| Formula | Symmetry | Functional | Result |
|---|---|---|---|
| Ba$_{9}$S$_{2}$Br$_{14}$ | P$\bar{3}$, trigonal | r2SCAN+rVV10 | Ba 5p orbital occupancy per atom 6.0; occupied Ba 5p band center relative to the valence band maximum -11.76 eV; S 3p orbital occupancy per atom 5.5; occupied S 3p band center relative to the valence band maximum -0.13 eV; Br 4p orbital occupancy per atom 5.8; occupied Br 4p band center relative to the valence band maximum -1.94 eV |
| La$_{2}$PdPt$_{3}$Sn$_{2}$ | P3m1, trigonal | r²SCAN | Pt 5d orbital occupancy per atom 9.0; centre of gravity of the occupied Pt 5d states with respect to the Fermi energy -3.32 eV; Sn 5s orbital occupancy per atom 1.4; centre of gravity of the occupied Sn 5s states with respect to the Fermi energy -8.06 eV; Sn 5p orbital occupancy per atom 2.8; centre of gravity of the occupied Sn 5p states with respect to the Fermi energy -3.34 eV |
| Sr2ScNpO6 | P21/c | r2SCAN+U | O 2p orbital occupancy per atom 4.9; occupied O 2p band center relative to the valence band maximum -3.11 eV |
| Mn$_{3}$Fe$_{4}$V$_{6}$O$_{24}$ | P$\bar{1}$, triclinic | r2SCAN+U | Mn 3d orbital occupancy per atom 5.1; occupied Mn 3d band center relative to the valence band maximum -2.55 eV; Fe 3d orbital occupancy per atom 5.6; occupied Fe 3d band center relative to the valence band maximum -6.74 eV; V 3d orbital occupancy per atom 2.9; occupied V 3d band center relative to the valence band maximum -4.38 eV |
| Hg3ZrSe2Br6 | P-3m1 | r2SCAN+rVV10 | Hg 5d orbital occupancy per atom 9.9; occupied Hg 5d band center relative to the valence band maximum -5.86 eV; Zr 4d orbital occupancy per atom 2.5; Se 4p orbital occupancy per atom 4.6; occupied Se 4p band center relative to the valence band maximum -2.09 eV; Br 4p orbital occupancy per atom 5.5 |
| C$_{12}$H$_{12}$I$_{3}$N$_{2}$Sb | P$\bar{1}$, triclinic | r2SCAN+rVV10 | N 2p orbital occupancy per atom 3.5; occupied N 2p band center relative to the valence band maximum -5.30 eV; H 1s orbital occupancy per atom 0.7; occupied H 1s band center relative to the valence band maximum -6.26 eV; C 2p orbital occupancy per atom 2.8; occupied C 2p band center relative to the valence band maximum -5.55 eV |
| C$_{14}$H$_{8}$N$_{2}$O$_{8}$ | P$\bar{1}$, triclinic | r2SCAN+rVV10 | N 2p orbital occupancy per atom 3.5; occupied N 2p band center relative to the valence band maximum -5.19 eV |
| Sc$_{2}$TiRh$_{5}$B$_{2}$ | P4/mbm, tetragonal | r²SCAN | B 2p orbital occupancy per atom 2.5; centre of gravity of the occupied B 2p states with respect to the Fermi energy -4.65 eV |
| Mg$_{3}$Au$_{2}$Ga$_{3}$ | Cmcm, orthorhombic | r²SCAN | Au 5d orbital occupancy per atom 9.6; centre of gravity of the occupied Au 5d states with respect to the Fermi energy -5.61 eV; Ga 4s orbital occupancy per atom 1.5; centre of gravity of the occupied Ga 4s states with respect to the Fermi energy -6.56 eV; Ga 4p orbital occupancy per atom 2.9; centre of gravity of the occupied Ga 4p states with respect to the Fermi energy -3.24 eV |
| C$_{19}$H$_{14}$N$_{4}$OS | P$\bar{1}$, triclinic | r2SCAN+rVV10 | C 2p orbital occupancy per atom 2.7; occupied C 2p band center relative to the valence band maximum -4.73 eV; H 1s orbital occupancy per atom 0.7; occupied H 1s band center relative to the valence band maximum -5.45 eV; O 2p orbital occupancy per atom 4.6; occupied O 2p band center relative to the valence band maximum -3.39 eV |
| CaSc2GaO | P4/mmm | r²SCAN | Sc 3d orbital occupancy per atom 1.8; centre of gravity of the occupied Sc 3d states with respect to the Fermi energy -2.15 eV; Ga 4s orbital occupancy per atom 1.4; centre of gravity of the occupied Ga 4s states with respect to the Fermi energy -6.50 eV; Ga 4p orbital occupancy per atom 3.1; centre of gravity of the occupied Ga 4p states with respect to the Fermi energy -1.94 eV |
| BaZn$_{3}$Ga$_{4}$ | P4/mmm, tetragonal | r²SCAN | Ga 4p orbital occupancy per atom 2.5; centre of gravity of the occupied Ga 4p states with respect to the Fermi energy -3.06 eV |
| TaS$_{2}$Br | Cmcm, orthorhombic | r2SCAN+rVV10 | Ta 5d orbital occupancy per atom 3.6; S 3p orbital occupancy per atom 4.4; occupied S 3p band center relative to the valence band maximum -3.70 eV; Br 4p orbital occupancy per atom 5.2; occupied Br 4p band center relative to the valence band maximum -3.86 eV |
| LaSc$_{2}$Co$_{9}$ | R$\bar{3}$m, rhombohedral | r²SCAN | Co 3d orbital occupancy per atom 7.8; centre of gravity of the occupied Co 3d states with respect to the Fermi energy -2.57 eV |
| La$_{5}$Co$_{2}$Pd | I4/mcm, tetragonal | r²SCAN | Pd 4d orbital occupancy per atom 9.3; centre of gravity of the occupied Pd 4d states with respect to the Fermi energy -3.11 eV |
| YbFe$_{5}$P$_{3}$ | Pnma, orthorhombic | r²SCAN | Yb 5d orbital occupancy per atom 2.5; Yb 4f orbital occupancy per atom 13.6; centre of gravity of the occupied Yb 4f states with respect to the Fermi energy -0.48 eV; Fe 3d orbital occupancy per atom 6.7; centre of gravity of the occupied Fe 3d states with respect to the Fermi energy -3.00 eV; P 3p orbital occupancy per atom 3.9 |